Calculated properties

crystal; system; functional; remark; nickel–hydrogen bond length [Å]; minimum Ni–Ni bond length [Å]; longest Ni–Ni bond length [Å]; bond length between surface Ni and adsorbate Si [Å]
adsorbate-free Ni (111) facet; "surface Ni atom (bonded to H and 9 Ni, and to Si of the adsorbate; 0.1 Å above the adsorbate-free surface's top heavy atom; one of 3 alike) beside the adsorbed product of the step SiH4 → SiH3* + H*, coverage 1.20 per nm²"; r2SCAN+rVV10; the product may have lower forms; 1.57; 2.41; 2.59; 2.21